| compound | symmetry | system | experimental value | functional | remark | result |
|---|---|---|---|---|---|---|
| CuAgHPS4 | #1 | - | - | r²SCAN | - | shear modulus (Hill average) 18.41 GPa; Young's modulus (Hill average) 47.40 GPa; energy of mixing from Ag2HPS4 and Cu2HPS4 in the P1 structure 0.244 meV/atom; Poisson's ratio (Hill average) 0.287; longitudinal speed of sound in a polycrystal 4.056 km/s; transverse speed of sound in a polycrystal 2.216 km/s |
| ZrNbGa(100) surface | #129 | d_slab = 5.7 Å | - | HSE06 | - | density of states within about 0.2 eV of the Fermi level 0.736 states/eV per atom |
| Sr4SiGeO8 | #65 | - | - | N12 | - | mean electron effective mass 0.47 electron masses |
| C15 YbNi2 | - | neutral vacant Yb site (VYb), supercell of 24 atoms | - | LDA | doubtful | density of states within about 0.4 eV of the Fermi level 0.724 states/eV per atom |
| Ni5Si2 | #66 | - | - | PBEsol | - | elastic Debye temperature 396.3 K |
| L12 Pt3Sn | Pm-3m | - | a = 3.993 Å (ordered Cu3Au type) | r²SCAN | - | lattice constant a 4.030 Å; density 17.86 g/cm³; mean distance to the nearest neighbour 2.849 Å; mean distance from Sn to its 12 nearest neighbours 2.849 Å |
| Y5PdAl4 | #123 | - | - | r²SCAN | - | density of states within about 0.4 eV of the Fermi level 0.447 states/eV per atom |
| Ti2Al | P-62m | - | - | HSE06 | - | density of states within about 0.2 eV of the Fermi level 0.372 states/eV per atom |